Simulation summary

When 4H-carborundum (P6$_3$mc, no. 186) (initial space group P63mc, form 1) is calculated with DFT (PBEsol), the total-energy difference E − E_R3m is -0.34 meV atom⁻¹.